Formula  Symmetry  Functional  Result
Rh2PtCu2Al3  Cmm2  vdW-DF3-opt2  volume 14 Å³/atom
NiCuAs2  P-3m1  GGA-PBEsol  bulk modulus 129 GPa